compound & symmetry & theory & formation energy of a 5 nm nanoparticle (slabs relaxed with an MLIP only) [eV/atom] \\
\hline
NaSi2N3 & No. 36 & r2SCAN, with faces that PET-OMat relaxed and DFT didn't & -1.071 \\